crystal & space group & system & theory & remark & result \\
\hline
ordered NiTe0.5Se0.5 & P-6m2, no. 187 & on the lattice of Cu2TeSe & DFT (PBE) & - & density of states within about 0.2 eV of the Fermi energy 0.789 states/eV per atom; mean Fermi speed 3.629 10⁵ m/s \\
HfWS5 & I4mm, no. 107 & at 3 GPa & r2SCAN+rVV10 & - & density of states within about 0.2 eV of the Fermi energy 0.434 states/eV per atom \\
MnP-type PdGe & - & +3.6% shear strain between [100] and [001] & DFT (PBE) & - & density of states within about 0.2 eV of the Fermi energy 0.267 states/eV per atom; energy difference ΔE with respect to the unstrained lattice 5.179 meV per atom; σ_shear 2.730 GPa \\
CuPt-type PtAg & - & - & DFT (r2SCAN) & - & density of states within about 0.2 eV of the Fermi energy 0.386 states/eV per atom; mean Fermi speed 8.810 10⁵ m/s \\
CoNiGeSi & P4mm, no. 99 & - & rSCAN & doubtful & density of states within about 0.2 eV of the Fermi energy 0.463 states/eV per atom \\
TaSi4C3Ge2 & P3m1, no. 156 & at 2 GPa & rVV10 & - & density of states within about 0.2 eV of the Fermi energy 0.291 states/eV per atom \\
NiCu3 & Pm-3m & on the lattice of PtCu3 & DFT (LDA) & doubtful & density of states within about 0.2 eV of the Fermi energy 0.582 states/eV per atom \\
Re3B & Cmcm & - & DFT (r2SCAN) & - & density of states within about 0.2 eV of the Fermi energy 0.524 states/eV per atom \\
Te & Pm-3m, no. 221 & +1.5% biaxial strain in the (110) plane & DFT (PBE) & - & density of states within about 0.2 eV of the Fermi energy 0.597 states/eV per atom; energy difference ΔE with respect to the unstrained lattice 3.286 meV per atom; average in-plane stress (tensile positive) 0.822 GPa \\
PbSi4C3Ge2 & P3m1, no. 156 & - & DFT (LDA) & doubtful & density of states within about 0.2 eV of the Fermi energy 0.203 states/eV per atom \\
NbMo5 & Cmmm & - & DFT (PBEsol) & - & density of states within about 0.2 eV of the Fermi energy 0.547 states/eV per atom \\
Pb3C2Ge & P3m1 & - & DFT (r2SCAN) & doubtful: the k-mesh, or the interpolation on it, may be too coarse & density of states within about 0.2 eV of the Fermi energy 0.222 states/eV per atom \\
FePtPd6 & P4/mmm, no. 123 & on the lattice of FePtNi6 & RPBE & - & density of states within about 0.2 eV of the Fermi energy 0.955 states/eV per atom; spin polarisation near the Fermi level -1.93 %; maximum local spin moment 2.847 μ_B \\
Co2Pt2SiGe & P-6m2, no. 187 & - & DFT (PBEsol) & - & density of states within about 0.2 eV of the Fermi energy 0.698 states/eV per atom; spin polarisation near the Fermi level -13.70 %; maximum local spin moment 0.729 μ_B \\
Li2CuN & P3m1, no. 156 & - & DFT (PBEsol) & - & density of states within about 0.2 eV of the Fermi energy 0.102 states/eV per atom \\
Mo3Ag & Pm-3m, no. 221 & on the lattice of Mo3Ni & DFT (PBEsol) & - & density of states within about 0.2 eV of the Fermi energy 0.543 states/eV per atom; mean Fermi speed 6.991 10⁵ m/s; ħω_p (directional average) 7.485 eV; ⟨ρλ⟩ (orientational average) 6.771 10⁻¹⁶ Ω m² \\
3R-NbSe2 & - & - & rSCAN & - & density of states within about 0.2 eV of the Fermi energy 0.845 states/eV per atom; mean Fermi speed 2.624 10⁵ m/s \\
B2 NiSi & - & - & BLYP & - & density of states within about 0.2 eV of the Fermi energy 0.391 states/eV per atom; mean Fermi speed 6.537 10⁵ m/s; relative total energy (P213 phase taken as zero) 133.1 meV per atom \\
VNiSi & F-43m, no. 216 & - & DFT (PBEsol) & - & density of states within about 0.2 eV of the Fermi energy 1.324 states/eV per atom; mean Fermi speed 1.445 10⁵ m/s; spin polarisation near the Fermi level 77.69 %; arithmetic mean of the Voigt and Reuss shear moduli 80.47 GPa; polycrystalline Young's modulus (Hill) 210.8 GPa; stiffness matrix element C11 270.7 GPa \\
Cd4Sn3Pb & I-42m, no. 121 & on the lattice of In4Sn3Pb & r2SCAN+SOC & - & density of states within about 0.2 eV of the Fermi energy 0.567 states/eV per atom \\
Ba2GaSbO6 & P4/mmm, no. 123 & - & optB88-vdW & doubtful & density of states within about 0.2 eV of the Fermi energy 0.028 states/eV per atom \\
ordered ZrS1.5Te0.5 & P3m1, no. 156 & -3% biaxial strain in the (0001) plane & DFT (r2SCAN) & - & density of states within about 0.2 eV of the Fermi energy 0.501 states/eV per atom \\
ordered Ta0.4Nb0.6N & P-6m2, no. 187 & -1.2% biaxial strain in the (0001) plane & DFT (PBEsol) & - & density of states within about 0.2 eV of the Fermi energy 0.078 states/eV per atom; energy difference ΔE with respect to the unstrained lattice 7.996 meV per atom; average in-plane stress (tensile positive) -9.953 GPa \\
Pt2SSeTe2 & Pm, no. 6 & +2% biaxial strain in the (001) plane, other dimensions held & rev-vdW-DF2 & - & density of states within about 0.2 eV of the Fermi energy 0.320 states/eV per atom; energy difference ΔE with respect to the unstrained lattice 7.182 meV per atom; average in-plane stress (tensile positive) 2.761 GPa \\
CuGaS2 & R-3m, no. 166 & +1.5% biaxial strain in the (0001) plane & DFT (PBEsol) & - & density of states within about 0.2 eV of the Fermi energy 0.380 states/eV per atom; mean Fermi speed 4.349 10⁵ m/s; energy difference ΔE with respect to the unstrained lattice 3.619 meV per atom; average in-plane stress (tensile positive) 2.675 GPa \\
Ni2InSb & P2_1, no. 4 & at 9 GPa & LDA (VWN) & - & density of states within about 0.2 eV of the Fermi energy 0.420 states/eV per atom \\
rock-salt ZrC & Fm-3m, no. 225 & - & SCAN & - & density of states within about 0.2 eV of the Fermi energy 0.132 states/eV per atom \\
ordered NbS1.5Te0.5 & P3m1, no. 156 & - & DFT (PBE) & - & density of states within about 0.2 eV of the Fermi energy 0.949 states/eV per atom \\
Cu3Au-type TiZn3 & - & on the lattice of VZn3 & DFT (PBE) & - & density of states within about 0.2 eV of the Fermi energy 0.754 states/eV per atom; mean Fermi speed 3.692 10⁵ m/s; maximum local spin moment 0.000 μ_B \\
Au3Ag3Sn2 & Pm, no. 6 & - & vdW-DF-C09 & doubtful & density of states within about 0.2 eV of the Fermi energy 0.301 states/eV per atom \\
ZnY6Ag & P-6m2, no. 187 & on the lattice of MgY6Ag & DFT (PBE) & - & density of states within about 0.2 eV of the Fermi energy 1.321 states/eV per atom \\
PdPtSi2 & P2_1/m, no. 11 & - & DFT (PBEsol) & - & density of states within about 0.2 eV of the Fermi energy 0.266 states/eV per atom \\